| formula | system | method | overall barrier height excluding zero-point energy [eV] | barrier zero-point correction ΔZPE [eV] | ν0(300 °C) [s⁻¹] |
|---|---|---|---|---|---|
| oxygen ingress at the (111) face of platinum | O at 2.1 at./nm², from its strongest binding site on the surface to its strongest within 2.15 Å below it | rev-vdW-DF2 | 3.39 | -0.02 | 6.9e+12 |